[LAK + Landauer transport] C in the core of the Σ5 (001) CSL twist boundary in bcc W, interstitial, 1.0 solute atoms/nm² (remark: the same calculation in r2SCAN missed its lab check on pure metals' clean boundaries; may not be converged): change in specific resistance relative to the clean grain boundary = -0.3 fΩ m², RA = 2.00 fΩ m², electron reflection coefficient R (mean) = 61.0 %, area-normalized Landauer conductance = 0.3047 ×10¹⁵ S/m²
[r²SCAN + Landauer transport] MnP-type NiSi (011) twin boundary with Mn in place of Ni, boundary loaded with 1.51 solute atoms per nm² (remark: this method missed its lab check on pure metals' clean boundaries; what a magnetic solute adds depends strongly on the functional; the functionals differ on the solute's moment; may not be converged): change in specific resistance relative to the clean grain boundary = 0.12 fΩ m², RA = 1.96 fΩ m², electron reflection coefficient R (mean) = 52.4 %, area-normalized Landauer conductance = 0.2680 ×10¹⁵ S/m²
[r²SCAN + Landauer transport] F solutes at the symmetric Σ11 (332)[1-10] tilt boundary in fcc Cu, occupying Cu lattice sites, 0.83 solutes per nm² (remark: this method missed its lab check on pure metals' clean boundaries; may not be converged): change in specific resistance relative to the clean grain boundary = 0.090 fΩ m², RA = 0.273 fΩ m², electron reflection coefficient R (mean) = 23.4 %, area-normalized Landauer conductance = 0.8588 ×10¹⁵ S/m²
[r²SCAN + Landauer transport] Zn solutes at the symmetric Σ11 (113)[1-10] tilt boundary in fcc Al, occupying Al lattice sites, 2.52 solutes per nm² (remark: this method missed its lab check on pure metals' clean boundaries; may not be converged): change in specific resistance relative to the clean grain boundary = 0.024 fΩ m², RA = 0.371 fΩ m², electron reflection coefficient R (mean) = 34.8 %, area-normalized Landauer conductance = 0.9381 ×10¹⁵ S/m²